Simulation summary

We ran r²SCAN+D3(BJ)-ATM+SOC on the (110) surface of PtAuAg2 [Pmm2] (9.2 Å film) (remark: doubtful: it includes the strain energy of another functional's geometry) and found that its surface energy is 1.31 J/m². We ran PET-OMAD-S (machine-learned potential) on ordered Cd$_{0.6}$Zn$_{0.4}$Te [Cm, monoclinic] and found that its lowest optical phonon at the zone centre (negative if imaginary) is 35.34 cm⁻¹. We ran PBEsol on the neutral magnesium vacancy (V$_{Mg}$) (site 1 of 2) in Mg$_2$RuFeO$_6$ [R3, rhombohedral] (40-atom cell) (remark: doubtful) and found that its net spin moment of the cell is 6 μB and its largest spin moment on one atom is 2.842 μB. When a two-dimensional (2D) nanosheet of ScBr$_2$I [C2/m, monoclinic] (2 layers) is calculated with rVV10, the electron affinity is 4.39 eV. We ran r²SCAN+rVV10 on a niobium-for-titanium substitution (Nb$_{Ti}$) in TiMnGa$_4$ [P4/mmm, tetragonal] (1 in 4) and found that its substitution energy is 0.80 eV. When the (1 1 0) face of Mn$_2$Fe$_3$Pt$_2$Ni$_3$ [P4mm, tetragonal] (5.5 Å film) is calculated with HSEsol (remark: not the ground state), the calculated band gap is 0.00 eV. When the (0 1 0) face of ZrPdGe [Pnma, orthorhombic] (7.9 Å film) is calculated with HLE17, the work function is 4.67 eV. We ran PBEsol on a two-dimensional (2D) nanosheet of PdN$_2$O$_6$ and found that its ionization potential is 6.97 eV. We ran SevenNet-0 (machine-learned potential) on Cs$_2$HgF$_6$ [Fm$\bar{3}$m, cubic] and found that its bulk modulus is 11 GPa. When a neutral gallium-on-scandium antisite (Ga$_{Sc}$) (next to 2 Ga, 1 Se and 3 Te) in Sc$_4$GaTe$_2$Se [P2/m, monoclinic] (32-atom cell) is calculated with r²SCAN, the density of states within about 0.4 eV of the Fermi level is 0.380 states/eV per atom. When a nitrogen-for-oxygen substitution (N$_{O}$) (next to 1 Nb) in NbMoO$_5$ [P4/nmm, tetragonal] (1 in 20) is calculated with r²SCAN+D3(BJ)-ATM+SOC, the density of states within about 0.4 eV of the Fermi level is 0.267 states/eV per atom. When NbFeSe2 [P21/c] is calculated with LDA, the net magnetic moment is 0.46 μB per atom. We ran LDA on the (0 1 0) face of SnBiSe$_3$ [P2$_1$/m, monoclinic] (8.1 Å film) and found that its calculated smallest direct gap is 0.907 eV. We ran r²SCAN on a fluorine-for-nitrogen substitution (F$_{N}$) in WC-type tungsten mononitride (5.56% F) (remark: doubtful: the result may have an error that comes from the set-up or the analysis) and found that its mean distance from the doped site to its 6 nearest neighbours is 2.381 Å. We ran r²SCAN+SOC on the (10$\bar{1}$0) face of PtAu [P6$_3$/mmc, hexagonal] (14.5 Å film) and found that its work function is 5.49 eV. We ran LDA on Zr2VTe6 [C2/m] (remark: doubtful: it includes the strain energy of another functional's geometry) and found that its formation energy is -0.65 eV per atom.